First-principles data

| formula | space group | case | experimental value | theory | remark | surface energy [J/m2] |
|---|---|---|---|---|---|---|
| monoclinic NaOH(010) surface | - | slab thickness = 5.1 Å | - | DFT (LDA) | doubtful: it includes the strain energy of another functional's geometry | 0.6 |
| ZnGeN2(010) surface | P21/c | slab thickness = 6.4 Å | - | DFT (LDA) | doubtful: it includes the strain energy of another functional's geometry | 1.5 |
| bcc Fe(001) surface | Im-3m | slab thickness = 9.9 Å | Fe (Im-3m): mean surface energy 1.95 J/m² | DFT-PBE | - | 2.5 |
| ordered Zr0.5Ti0.5Si(010) surface | Pmn21 | slab thickness = 20.1 Å | - | SevenNet-l3i5 (machine-learned potential) | - | 2.2 |
| LiGaS2 | Pna21 | (010) surface, 15.8 Å film | - | PET-OMAD-S (machine-learned potential) | - | 0.5 |
| wurtzite GaN | P63mc | (10-10) surface, 5.6 Å film | - | DFT-PBE | - | 1.4 |
| ZB GaAs(110) surface | - | slab thickness = 12.1 Å | surface energy 0.73 J/m² (single crystal, (110) face, indentation bend fracture) | PET-OMAD-S+D3(BJ) (machine-learned potential) | - | 0.9 |
| MoNbAs2(10-10) surface | P-3m1 | slab thickness = 11.5 Å | - | RPBE | doubtful: it includes the strain energy of another functional's geometry | 1.2 |
| fluorite-type CoSi2(111) surface | - | slab thickness = 15.3 Å | - | DFT (LDA) | doubtful: it includes the strain energy of another functional's geometry | 1.8 |
| MoRuN2(11-20) surface | P63/mmc | slab thickness = 5.8 Å | - | PW91 | doubtful: it includes the strain energy of another functional's geometry | 1.8 |
| Ga2AlAs3(11-20) surface | P3m1 | slab thickness = 8.1 Å | - | DFT (LDA) | doubtful: it includes the strain energy of another functional's geometry | 0.8 |
| MoNi(110) surface | P4/nmm | slab thickness = 11.1 Å | - | PET-OMat-S (machine-learned potential) | - | 2.2 |